Calculated properties

antiparallel bilayer of Bi2Se3 on InSe in AbbA CbAcB stacking, stacking written from the bottom layer up, anion sites capitalized, lattice mismatch fully accommodated by strain | HSE06-D3(BJ) on r2SCAN+rVV10 geometries (remark: not checked against measurements; sensitive to the layer spacing, which this method didn't relax) | energy relative to AbbA BaCbA stacking -24.50 meV per unit cell